Calculated properties

We ran RPA@PBEsol on tetragonal CrPd2Rh (space group P4/mmm) (remark: doubtful: it includes the strain energy of another functional's geometry) and found that its heat of formation is -0.1 eV per atom. We ran HSE on tetragonal Mg2Co2Ge (space group P4/mbm) (remark: doubtful) and found that its heat of formation is 0.0 eV per atom. When triclinic C18H15BrF3NO (space group P1) is calculated with r²SCAN+D3(BJ), the heat of formation is -0.3 eV per atom. We ran HSE on Ag2ZnSiS2Te2 (space group Pm) and found that its heat of formation is -0.4 eV per atom. When tetragonal Mo3Ir2 (space group P4/mmm) is calculated with LAK (remark: doubtful: it includes the strain energy of another functional's geometry), the heat of formation is -0.2 eV per atom. When Ti2Pd3 (space group Cmcm) is calculated with GGA-PBEsol, the heat of formation is -0.6 eV per atom. We ran GGA-PBEsol on IrSn (space group R-3m) and found that its heat of formation is 0.1 eV per atom. When rhombohedral ZnMoO3 (space group R-3) is calculated with GGA-PBEsol, the heat of formation is -1.7 eV per atom. When orthorhombic La2Co2PbGe3Si2 (space group Ima2) is calculated with GGA-PBEsol, the heat of formation is -0.6 eV per atom. When hexagonal W3TaS8 (space group P-6m2) is calculated with SG4 (remark: doubtful: it includes the strain energy of another functional's geometry), the heat of formation is -0.9 eV per atom. We ran MS1 on trigonal ordered Cs0.5Na0.5Te0.5Se0.5 (space group P3m1) and found that its heat of formation is -0.9 eV per atom. We ran r²SCAN on orthorhombic MnPt5 (space group Amm2) and found that its heat of formation is -0.3 eV per atom.